Calculations on an α-PbO2-type (TiO2)_16 cell with Bi occupying 1 and Ta occupying 1 of the Ti positions (stress-free, lowest-energy arrangement identified) with r2SCAN+rVV10 (remark: this method missed its lab check; the rutile cell can't hold a distortion that may lower it; these methods wrongly put other TiO2 phases below rutile; the α-PbO2-type cell's phonons weren't tested) yield an E_rel (rutile reference) of -49.4 meV per formula unit.